Simulation summary

We ran LDA on Al₀.₇₅Sc₀.₂₅N in the flat-layer P6_3/mmc-type hexagonal structure (planarity imposed), 2.08% of cation sites occupied by B (stress-free, one quasi-random Al35Sc12BN48 cell) (remark: not checked against measurements) and found that its cell parameter a is 3.354 Å and its c is 4.227 Å. We ran PBEsol on LuNi2Si2 in I4/mmm and found that its unit-cell edge length a is 3.8623 Å and its lattice constant c is 9.4361 Å. When Sr/Ge co-substituted wurtzite GaN with cation-site fractions of 8.33% Sr and 8.33% Ge (stress-free, one quasi-random Ga40Sr4Ge4N48 cell) is calculated with HSE06 (remark: not checked against measurements), the cell parameter a is 3.241 Å and the c is 5.269 Å. We ran r2SCAN on polar orthorhombic Hf₀.₅Zr₀.₅O₂ (space group 29) with cation-site Sc at 6.25% and compensating O vacancies on 1.56% of the O sublattice ((001) film at -1% biaxial strain, one quasi-random Hf15Zr15Sc2O63 cell) (remark: not checked against measurements) and found that its cell parameter a is 5.204 Å, its lattice constant b is 5.000 Å and its c is 5.120 Å. We ran r2SCAN on wurtzite AlN with Sc on 25% of the cation sites ((0001) film at +1% biaxial strain, one quasi-random Al36Sc12N48 cell) (remark: not checked against measurements) and found that its cell parameter a is 3.255 Å and its c is 4.958 Å. When N/F co-substituted anatase TiO₂ with 1 N and 1 F on the O sublattice per 8 f.u. (lowest arrangement found, stress-free, space group Cmm2, the ideal anatase cell's axes a ≤ b) is calculated with r2SCAN+rVV10 (remark: not checked against measurements), the lattice parameter along the a axis is 3.780 Å, the lattice parameter b is 3.809 Å, the lattice constant c is 9.530 Å and the V_f.u. is 34.30 Å^3. When polar orthorhombic Hf₀.₅Zr₀.₅O₂ (space group 29) with cation-site Sr at 6.25% and compensating O vacancies on 3.12% of the O sublattice (stress-free, one quasi-random Hf15Zr15Sr2O62 cell) is calculated with LDA (remark: not checked against measurements), the cell parameter a is 5.219 Å, the lattice constant b is 5.002 Å and the c is 5.063 Å. We ran r2SCAN+rVV10 on ZrO₂ (polar orthorhombic, No. 29) doped with Mg and Mo on 3.12% and 3.12% of the cation sites respectively (stress-free, one quasi-random Zr30MgMoO64 cell) (remark: not checked against measurements) and found that its cell parameter a is 5.267 Å, its lattice constant b is 5.051 Å and its c is 5.077 Å. We ran r2SCAN+rVV10 on wurtzite GaN alloyed with Gd at 33.3% of the cation sites ((0001) film at -3% biaxial strain, one quasi-random Ga32Gd16N48 cell) (remark: not checked against measurements) and found that its cell parameter a is 3.302 Å and its c is 5.518 Å. When Pca21 Sr:ZrO₂ (6.25% Sr on the cation sublattice, 3.12% compensating V_O on the O sublattice, dopants filling adjacent (001) cation planes in sequence) (stress-free, Zr30Sr2O62 cell) is calculated with r2SCAN+rVV10 (remark: not checked against measurements), the cell parameter a is 5.275 Å, the lattice constant b is 5.086 Å and the c is 5.133 Å. We ran LDA on anatase TiO2 with 2 N for O and 1 O vacancy in 8 formula units (lowest arrangement found, stress-free, space group C2/m, the ideal anatase cell's axes a ≤ b) (remark: not checked against measurements) and found that its lattice parameter along the a axis is 3.691 Å, its lattice parameter b is 3.846 Å, its lattice constant c is 9.768 Å, its V_f.u. is 34.64 Å^3 and its maximum lattice angle deviation from 90° is 2.2 degrees. When Sn-alloyed polar Pca2₁ ZrO₂ with Sn on 6.25% of cation sites (stress-free, one quasi-random Zr30Sn2O64 cell) is calculated with r2SCAN (remark: not checked against measurements), the cell parameter a is 5.297 Å, the lattice constant b is 5.068 Å and the c is 5.099 Å.